r2SCAN+rVV10//rev-vdW-DF2 gives the surface reaction MoO$_{2}$F$_{2}$(ads) + B(ads) → MoO$_{2}$F(ads) + BF(ads) on Mo(110) bearing 23.2 preadsorbed B per nm² (surface cell area 1.12 nm²) (remark: the same calculation in rev-vdW-DF2 missed its lab check on clean surfaces' barriers; it binds differently on the clean surface) a transition-state destabilisation relative to the clean surface, both energies referenced to the gas (positive = less stable) of 3.33 eV.

RPBE//rev-vdW-DF2 gives the reaction Ru(PhEt)(chd)* → Ru(cyclo[CH2CHCHCHCHCH])(PhEt)* + H* on Ru(0001) precovered with 0.6 PhEt per nm² (1.59 nm² cell, PhEt: ethylbenzene, chd: 1,3-cyclohexadiene) a transition-state destabilisation relative to the clean surface, both energies referenced to the gas (positive = less stable) of 0.44 eV.